{"compound": "monoclinic nickel indium gallium arsenide Ni₇In₂GaAs₂", "space_group": "C2/m", "method": "r2SCAN", "states at the Fermi level per eV per atom of its element (Ni 3d)": 0.36, "states at the Fermi level per eV per atom of its element (In 5s)": 0.13, "states at the Fermi level per eV per atom of its element (In 5p)": 0.26, "states at the Fermi level per eV per atom of its element (Ga 4s)": 0.039, "states at the Fermi level per eV per atom of its element (Ga 4p)": 0.13, "states at the Fermi level per eV per atom of its element (As 4s)": 0.042}